* Ta4Nb5W2 (space group P-1): r2SCAN meta-GGA magnetic moment 0.0 μB per atom
* LiMgIrGa (space group F-43m, no. 216), neutral Li monovacancy (VLi): r²SCAN with the RPA's correction RPA-corrected E_f(V_Li) 0.67 eV
* HfZrAg2Ga2(11-24) slab (space group P-6m2, no. 187): r2SCAN meta-GGA surface formation energy 1.6 J/m²
* L12 FePt3(111) slab (space group Pm-3m, no. 221): r2SCAN meta-GGA (remark: on (111), with the saddle 0.70 eV below the gas) r2SCAN activation energy for H2S dissociation from the gas phase 0.00 eV
* HfPtZn (space group Pnma, no. 62): r2SCAN meta-GGA formation enthalpy -0.8 eV/atom
* OsSn (space group P213): the study of doping limits (r²SCAN, against HSE06's band edges) n-type doping limit below the conduction band minimum 1.13 eV, p-type doping limit relative to the valence band maximum -1.11 eV
* Cs2HgF (space group C2/m, no. 12): r²SCAN+rVV10 mean atomic volume 38 Å3/atom
* ScFePd6(111) slab (space group Fm-3m, no. 225): RPBE O adsorption energy (RPBE) 0.17 eV, adsorption energy of CO calculated with the RPBE functional -1.54 eV, DFT-RPBE adsorption energy of atomic oxygen minus that of CO 1.713 eV